Computed values

When thermally activated (plasma-free) ALD of WSi₂ on tetragonal WSi₂(112) with Si termination, half-cycles in the order WOF₄, SiH₄ (doses: 10 Pa for 2 s then 100 Pa for 10 s, with 5 s purges) is calculated with a mean-field microkinetic model on optB88-vdW//rev-vdW-DF2 (worse than guessing on published processes) (remark: this model missed its lab check; some by-products' volatility is assumed; saturation is unsure, as dense layers rebuild the surface; no growth of WSi2, with solid SiO2 favoured; that may be false, as this functional puts deposition too far uphill; not yet steady), the net growth per cycle (GPC) of Si at 200 °C is 0.00 atoms/nm² and the net growth per cycle (GPC) of W at 200 °C is 0.013 atoms/nm². When the thermal ALD cycle for TaSi₂ on the Si-terminated (101̄2) face of TaSi₂ (first half-cycle Ta((CH₃)₃CN)(N(CH₃)₂)3, second half-cycle Si₂H₆) (doses: 10 Pa for 2 s then 100 Pa for 10 s, with 5 s purges) is calculated with a mean-field microkinetic model on optB88-vdW//rev-vdW-DF2 (worse than guessing on published processes) (remark: this model missed its lab check; growth from the precursor alone may be false; the model has no sink for the precursor's carbon, so any that stays limits growth; saturation is unsure, as dense layers rebuild the surface; no growth of TaSi2, with solid Si3N4 favoured; that may be false, as this functional puts deposition too far uphill; the precursor alone deposits more if its residues can form a compound), the net growth per cycle (GPC) of Si at 300 °C is 0.00 atoms/nm², the net growth per cycle (GPC) of Ta at 300 °C is 0.00 atoms/nm², the net growth per cycle (GPC) of Si at 400 °C is 0.00 atoms/nm² and the net growth per cycle (GPC) of Ta at 400 °C is 0.00 atoms/nm². We ran a mean-field microkinetic model on rev-vdW-DF2 (worse than guessing on published processes) on plasma-free, thermal ALD of TiSi₂ on the Si-terminated (111) face of its C54 polymorph, dosing TiBr₄ before SiH₂Cl₂ (doses: 10 Pa for 2 s then 100 Pa for 10 s, with 5 s purges) (remark: this model missed its lab check; saturation is unsure, as dense layers rebuild the surface; no growth of TiSi2; that may be false, as this functional puts deposition too far uphill) and found that its net growth per cycle (GPC) of Si at 100 °C is 0.00 atoms/nm², its net growth per cycle (GPC) of Ti at 100 °C is 0.00 atoms/nm², its net growth per cycle (GPC) of Si at 200 °C is 0.020 atoms/nm², its net growth per cycle (GPC) of Ti at 200 °C is 0.010 atoms/nm², its net growth per cycle (GPC) of Si at 300 °C is 0.026 atoms/nm² and its net growth per cycle (GPC) of Ti at 300 °C is 0.013 atoms/nm².